1. amorphous Ga-Zn oxide (Ga:Zn = 1:5), Zn atom (with a share of the trapped electrons; neighbours O at 2.03, 2.04 and 2.13 Å; nearest metal Zn at 2.61 Å; 2.01 Å from the defect) at an O vacancy holding one H (charge -1; as H on metal; the missing O was bonded to 4 Zn; nearest metals Zn at 1.9 Å, Zn at 2.0 Å, Zn at 2.1 Å, Zn at 2.2 Å and Zn at 3.4 Å): r2SCAN meta-GGA (remark: a learned potential made the glass; it may ionize in a larger cell; metals trap two of the electrons, and in HSE06 such forms are almost never as stable as charge +1) defect-induced increase in the s-electron population of the atom's sphere 0.10
2. amorphous phase of In-Ga-Zn-O with 2:3:1 cation stoichiometry, Ga atom (with a share of the trapped electrons; neighbours O at 1.87, 1.89 and 1.91 Å; nearest metal In at 2.62 Å; 1.72 Å from the defect) at an O vacancy holding one H (charge -1; as H on metal; the missing O was bonded to 1 In and 2 Ga; nearest metals Ga at 1.7 Å, In at 1.8 Å, Ga at 2.1 Å, Ga at 3.0 Å and Ga at 3.5 Å): r2SCAN meta-GGA (remark: a learned potential made the glass; the structure isn't a minimum in HSE06; metals trap two of the electrons, and in HSE06 such forms are almost never as stable as charge +1; includes a lasting rearrangement of the glass) defect-induced increase in the s-electron population of the atom's sphere 0.09
3. amorphous oxide of Ga and Zn in the atomic ratio 5:1, Ga atom (with a share of the trapped electrons; neighbours O at 1.92, 1.95 and 2.04 Å; nearest metal Ga at 2.52 Å; 1.59 Å from the defect) at an O vacancy (charge 0; the missing O was bonded to 2 Ga and 1 Zn; nearest metals Ga at 1.2 Å, Ga at 1.6 Å, Zn at 2.5 Å, Ga at 3.1 Å and Ga at 3.3 Å): r2SCAN meta-GGA (remark: a learned potential made the glass) defect-induced increase in the s-electron population of the atom's sphere 0.13
4. amorphous oxide of Ga and Zn in the atomic ratio 1:2, Zn atom (with a share of the trapped electrons; neighbours O at 2.05, 2.07 and 2.12 Å; nearest metal Zn at 2.38 Å; 1.41 Å from the defect) at an O vacancy with one H 4.0 Å away (charge -1; as H on metal; the missing O was bonded to 1 Ga and 2 Zn; the metals nearest to the vacant site are Zn at 1.4 Å, Zn at 1.7 Å, Ga at 2.1 Å, Ga at 3.1 Å and Zn at 3.2 Å): r2SCAN meta-GGA (remark: a learned potential made the glass; metals trap two of the electrons, and in HSE06 such forms are almost never as stable as charge +1) defect-induced increase in the s-electron population of the atom's sphere 0.08
5. amorphous form of Ga2O3, Ga atom (with a share of the trapped electrons; neighbours O at 1.91, 1.95 and 1.97 Å; nearest metal Ga at 2.50 Å; 1.67 Å from the defect) at an O vacancy holding one H (charge -1; as H on metal; the missing O was bonded to 3 Ga; nearest metals Ga at 1.7 Å, Ga at 1.9 Å, Ga at 2.1 Å, Ga at 3.1 Å and Ga at 3.3 Å): r2SCAN meta-GGA (remark: a learned potential made the glass; metals trap two of the electrons; includes a lasting rearrangement of the glass) defect-induced increase in the s-electron population of the atom's sphere 0.14